{"formula": "W8Re", "sg": "I4/mmm", "case": "on the lattice of Nb8Re", "xc": "DFT (PBEsol)", "nearest-neighbor distance averaged over all atoms [Å]": 2.805, "mean distance between the W site and its first-shell neighbors [Å]": 2.929}
{"formula": "GeSb₂Te₄ (GST124)", "sg": "R3m, #160", "case": "uniaxial [112̄0] strain of +2.4%, laterally clamped", "xc": "rev-vdW-DF2", "nearest-neighbor distance averaged over all atoms [Å]": 2.990, "shortest Sb–X distance (X in the first shell) [Å]": 3.012, "longest Sb bond length in the first coordination shell [Å]": 3.207}
{"formula": "NbPdNO", "sg": "P4/nmm, #129", "case": "lattice fixed to that of NbNiNO", "xc": "r2SCAN meta-GGA", "nearest-neighbor distance averaged over all atoms [Å]": 2.203, "avg. NN distance at the Pd site (8 neighbors) [Å]": 2.331}
{"formula": "Pb₃Si₃N₈", "sg": "P6̄, #174", "case": "under biaxial strain of +1.6% in the (0001) plane, other dimensions fixed", "xc": "HSE06 hybrid DFT", "nearest-neighbor distance averaged over all atoms [Å]": 1.849, "shortest Pb–X distance (X in the first shell) [Å]": 2.077, "longest Pb bond length in the first coordination shell [Å]": 2.201}